Within ωB97M-V//ωB97X-D3(BJ), the gas-phase ion-pair formation e⁻ + GaBr3 → GaBr2⁺ + Br⁻ + e⁻ (remark: not checked against measurements) is found to have a 0 K thermochemical limit for the reaction of 7.99 eV.

Within CCSD(T)//ωB97X-D3(BJ), the gas-phase dissociative electron attachment e⁻ + GeH2(vinyl) → GeH(vinyl) + H⁻ (remark: not checked against measurements) is found to have a 0 K thermochemical limit for the reaction of 1.61 eV.

Within r2SCAN-D4//ωB97X-D3(BJ), the formation of the GeCl(OH)⁺/Cl⁻ ion pair in electron collisions with free GeCl₂(OH) molecules (remark: not checked against measurements) is found to have a 0 K thermochemical limit for the reaction of 8.29 eV.

the gas-phase dissociative electron attachment e⁻ + ZrCl(OH) → Zr(OH) + Cl⁻ was studied in PBE0-D3(BJ)//ωB97X-D3(BJ) (remark: not checked against measurements; a ground state's spin is unsure), where its 0 K thermochemical limit for the reaction equals 1.85 eV.

Within r2SCAN-D4//ωB97X-D3(BJ), the gas-phase dissociative ionization e⁻ + FeCpH(CO)2 → FeH(CO)2 + Cp⁺ + 2 e⁻ (remark: not checked against measurements; the double hybrid and the other functionals disagree; a ground state's spin is unsure) is found to have a 0 K thermochemical limit for the reaction of 12.82 eV.

Within r2SCAN-D4//ωB97X-D3(BJ), the electron-induced dipolar dissociation of gaseous Pd(OH)₂ into Pd(OH)⁺ and OH⁻ (remark: not checked against measurements) is found to have a 0 K thermochemical limit for the reaction of 10.01 eV.

Within r2SCAN-D4//ωB97X-D3(BJ), the gas-phase dissociative ionization e⁻ + InMeCl2 → InMeCl + Cl⁺ + 2 e⁻ (remark: not checked against measurements) is found to have a 0 K thermochemical limit for the reaction of 16.90 eV.

Within ωB97M-V//ωB97X-D3(BJ), the gas-phase dissociative ionization e⁻ + W(PF3)3 → W(PF3)2⁺ + PF3 + 2 e⁻ (remark: not checked against measurements; far from the other functionals; a ground state's spin is unsure) is found to have a 0 K thermochemical limit for the reaction of 9.73 eV.

the gas-phase dissociative electron attachment e⁻ + Ni(allyl)2 → Ni(allyl) + allyl⁻ was studied in r2SCAN-D4//ωB97X-D3(BJ) (remark: not checked against measurements), where its 0 K thermochemical limit for the reaction equals 3.31 eV.

the gas-phase DEA pathway of GeF(NH₂)₃ with GeF(NH₂)₂⁻ as the ionic fragment and NH₂ as the neutral fragment was studied in B2GP-PLYP-D3(BJ)//ωB97X-D3(BJ) (remark: not checked against measurements), where its 0 K thermochemical limit for the reaction equals 1.68 eV.

the gas-phase dissociative electron attachment e⁻ + MoCpH(CO)3 → MoH(CO)3 + Cp⁻ was studied in B2GP-PLYP-D3(BJ)//ωB97X-D3(BJ) (remark: not checked against measurements), where its 0 K thermochemical limit for the reaction equals 3.52 eV.

the gas-phase dissociative ionization e⁻ + ZnMe(vinyl) → ZnMe + C2H3⁺ + 2 e⁻ was studied in PBE0-D3(BJ)//ωB97X-D3(BJ) (remark: not checked against measurements), where its 0 K thermochemical limit for the reaction equals 12.04 eV.

Within CCSD(T)//ωB97X-D3(BJ), the gas-phase DEA reaction MoH₅ + e⁻ → MoH₄⁻ + H (remark: not checked against measurements) is found to have a 0 K thermochemical limit for the reaction of 0.86 eV.

the gas-phase dissociative ionization e⁻ + MoCl4(OEt) → MoCl3(OEt) + Cl⁺ + 2 e⁻ was studied in PBE0-D3(BJ)//ωB97X-D3(BJ) (remark: not checked against measurements), where its 0 K thermochemical limit for the reaction equals 15.37 eV.

the gas-phase ion-pair formation e⁻ + SiH2F(NsBu2) → SiHF(NsBu2)⁺ + H⁻ + e⁻ was studied in r2SCAN-D4//ωB97X-D3(BJ) (remark: not checked against measurements), where its 0 K thermochemical limit for the reaction equals 9.29 eV.

Within ωB97M-V//ωB97X-D3(BJ), the gas-phase dissociative electron attachment e⁻ + SiCl3(NEt2) → SiCl3 + NEt2⁻ (remark: not checked against measurements) is found to have a 0 K thermochemical limit for the reaction of 3.56 eV.

e + IrO₂Cl₂ → O + IrOCl₂+ + 2e (dissociative ionization, gas phase) was studied in PBE0-D3(BJ)//ωB97X-D3(BJ) (remark: not checked against measurements), where its 0 K thermochemical limit for the reaction equals 12.77 eV.

Within ωB97M-V//ωB97X-D3(BJ), the gas-phase dissociative ionization e⁻ + Ru(allyl)I(CO) → RuI(CO) + allyl⁺ + 2 e⁻ (remark: not checked against measurements; a ground state's spin is unsure) is found to have a 0 K thermochemical limit for the reaction of 11.17 eV.

the gas-phase ion-pair formation e⁻ + Mo(cod)(CO)2 → Mo(cod)(CO)⁻ + CO⁺ + e⁻ (cod: 1,5-cyclooctadiene) was studied in r2SCAN-D4//ωB97X-D3(BJ) (remark: not checked against measurements), where its 0 K thermochemical limit for the reaction equals 14.96 eV.

Within B2GP-PLYP-D3(BJ)//ωB97X-D3(BJ), the gas-phase dissociative ionization e⁻ + GaCl3(SMe2) → GaCl3 + Me2S⁺ + 2 e⁻ (remark: not checked against measurements) is found to have a 0 K thermochemical limit for the reaction of 9.76 eV.

Within B2GP-PLYP-D3(BJ)//ωB97X-D3(BJ), e + VOBr₂ → Br + VOBr+ + 2e (dissociative ionization, gas phase) (remark: not checked against measurements) is found to have a 0 K thermochemical limit for the reaction of 12.06 eV.

Within B2GP-PLYP-D3(BJ)//ωB97X-D3(BJ), dissociative electron attachment to gas-phase SiHF yielding H⁻ and SiF (remark: not checked against measurements) is found to have a 0 K thermochemical limit for the reaction of 2.54 eV.

Within B2GP-PLYP-D3(BJ)//ωB97X-D3(BJ), the gas-phase dissociative ionization e⁻ + GaCl(OiPr) → GaCl + OiPr⁺ (rearranged) + 2 e⁻ (remark: not checked against measurements) is found to have a 0 K thermochemical limit for the reaction of 7.24 eV.

Within r2SCAN-D4//ωB97X-D3(BJ), the gas-phase dissociative electron attachment e⁻ + SiF3(Me-amd) → SiF2(Me-amd)⁻ (rearranged) + F (Me-amd: N,N'-dimethylacetamidinato) (remark: not checked against measurements) is found to have a 0 K thermochemical limit for the reaction of 5.35 eV.

the formation of the SiHFI⁺/Br⁻ ion pair in electron collisions with free SiHFBrI molecules was studied in CCSD(T)//ωB97X-D3(BJ) (remark: not checked against measurements), where its 0 K thermochemical limit for the reaction equals 8.40 eV.

Within r2SCAN-D4//ωB97X-D3(BJ), the gas-phase dissociative electron attachment e⁻ + GaHEt2 → GaEt2 + H⁻ (remark: not checked against measurements) is found to have a 0 K thermochemical limit for the reaction of 2.61 eV.

the electron-induced loss of a singly charged iodine cation from gas-phase CoI(CO) leaving neutral Co(CO) and 2 free electrons was studied in B2GP-PLYP-D3(BJ)//ωB97X-D3(BJ) (remark: not checked against measurements; includes a large, rough spin-orbit shift), where its 0 K thermochemical limit for the reaction equals 14.00 eV.

Within r2SCAN-D4//ωB97X-D3(BJ), the gas-phase dissociative ionization e⁻ + WOF4(OMe2) → WOF4 + Me2O⁺ + 2 e⁻ (remark: not checked against measurements) is found to have a 0 K thermochemical limit for the reaction of 10.34 eV.

the electron-induced dipolar dissociation of gaseous SnCl₃(OH) into SnCl₃⁺ and OH⁻ was studied in PBE0-D3(BJ)//ωB97X-D3(BJ) (remark: not checked against measurements), where its 0 K thermochemical limit for the reaction equals 10.56 eV.

dissociative electron attachment to gas-phase SiFCl yielding Cl⁻ and SiF was studied in ωB97M-V//ωB97X-D3(BJ) (remark: not checked against measurements), where its 0 K thermochemical limit for the reaction equals 1.16 eV.

the formation of the SbFCl⁺/F⁻ ion pair in electron collisions with free SbF₂Cl molecules was studied in ωB97M-V//ωB97X-D3(BJ) (remark: not checked against measurements), where its 0 K thermochemical limit for the reaction equals 9.89 eV.

the gas-phase dissociative ionization e⁻ + HfCl3(NHMe) → HfCl3⁺ + NHMe + 2 e⁻ was studied in CCSD(T)//ωB97X-D3(BJ) (remark: not checked against measurements), where its 0 K thermochemical limit for the reaction equals 12.24 eV.